First-principles data

crystal & space group & system & method & result \\
\hline
ScZrSi$_{2}$Bi$_{2}$ & #99 & - & LDA & electronic density of states near the Fermi level (within about 0.2 eV) 0.462 states/eV per atom \\
SrAuSn & P63/mmc & - & OFR2 & electronic density of states near the Fermi level (within about 0.2 eV) 0.810 states/eV per atom \\
W3Ta2C5 & P-6m2 & - & r²SCAN+SOC & electronic density of states near the Fermi level (within about 0.2 eV) 0.397 states/eV per atom \\
Cd₄SSeTe₂ & Pmm2, orthorhombic & - & vdW-DF-C09 & electronic density of states near the Fermi level (within about 0.2 eV) 0.229 states/eV per atom \\
Ti3TaIn2 & P-3m1 & - & WC & electronic density of states near the Fermi level (within about 0.2 eV) 0.741 states/eV per atom \\
WMoSiGe$_{3}$ & #8 & uniaxial ε_[100] = +1%, ε$_{⊥}$ = 0 & r²SCAN & electronic density of states near the Fermi level (within about 0.2 eV) 0.153 states/eV per atom; E(ε) − E(0) 1.925 meV atom⁻¹; uniaxial stress σ (positive in tension) 4.079 GPa \\
ScAg$_{2}$Al$_{3}$ & #191 & - & r²SCAN & electronic density of states near the Fermi level (within about 0.2 eV) 0.268 states/eV per atom \\
Nb$_{2}$Ru$_{2}$CN$_{3}$ & #10 & - & HSE & electronic density of states near the Fermi level (within about 0.2 eV) 0.293 states/eV per atom \\
LaScZn$_{4}$ & #191 & - & HSE12+SOC & electronic density of states near the Fermi level (within about 0.2 eV) 0.485 states/eV per atom \\
Ti$_{4}$ZrN$_{4}$ & #87 & - & HSEsol & electronic density of states near the Fermi level (within about 0.2 eV) 0.368 states/eV per atom \\
InHfZn & #107 & - & OFR2 & electronic density of states near the Fermi level (within about 0.2 eV) 0.498 states/eV per atom; Fermi-surface average of v$_{F}$ 5.403 10⁵ m/s \\
YPd$_{2}$Cd & #194 & at 9 gigapascals & HSE & electronic density of states near the Fermi level (within about 0.2 eV) 0.342 states/eV per atom \\